tetragonal Ga1 In1 N4 Sc2 [I4̄m2], [100]–[001] shear strain: +4.5% by PET-OMat-S (machine-learned potential) => energy difference ΔE with respect to the unstrained lattice 8.954 meV/atom, shear stress 5.991 GPa
4H-Ge [P6₃/mmc], +2.25% (101̄0) biaxial strain, out-of-plane dimension fixed by GFN1-xTB (tight binding) => energy difference ΔE with respect to the unstrained lattice 11.55 meV/atom, average of the two in-plane principal stresses (tension taken as positive) 3.197 GPa
InTe [P63/mmc], -2.4% biaxial strain in the (0001) plane by PBE+D3(BJ) => energy difference ΔE with respect to the unstrained lattice 8.683 meV/atom, average of the two in-plane principal stresses (tension taken as positive) -1.619 GPa
monoclinic Ir1 Pd1 Si4 Ti2 [Pm], under uniaxial strain of +1.5% in the [010] direction by PET-OMat-S (machine-learned potential) => energy difference ΔE with respect to the unstrained lattice 1.038 meV/atom, uniaxial stress (+ tensile, − compressive) 1.489 GPa
beta-Ge₃N₄, (0001) in-plane biaxial strain of +2% by DFT-PBE => energy difference ΔE with respect to the unstrained lattice 12.02 meV/atom, average of the two in-plane principal stresses (tension taken as positive) 7.371 GPa
B27-TiB, (100) in-plane biaxial strain of +2% by CHGNet 0.3.0 (machine-learned potential) => energy difference ΔE with respect to the unstrained lattice 6.040 meV/atom, average of the two in-plane principal stresses (tension taken as positive) 4.258 GPa
monoclinic Ga1 In1 P1 Sb1 [Cm], under uniaxial strain of -1.6% in the [001] direction by PET-OMat-S (machine-learned potential) => energy difference ΔE with respect to the unstrained lattice 1.163 meV/atom, uniaxial stress (+ tensile, − compressive) -0.801 GPa
Bi1 Sb1 Te3, nanosheet, -0.5% equibiaxial in-plane strain by DFT-PBEsol => energy difference ΔE with respect to the unstrained lattice 0.385 meV/atom, average in-plane stress (tensile positive) -0.380 N/m